Calculated properties

(1,5-cyclooctadiene)(ethylcyclopentadienyl)iridium adsorbed on α-cristobalite SiO2(101) with 4.9 single silanols per nm², coverage 0.61 per nm², intact | RPBE-D3//r2SCAN+rVV10 (remark: the same calculation in r2SCAN+rVV10 missed its lab check) | Ead (negative values indicate attraction to the surface): -0.95 eV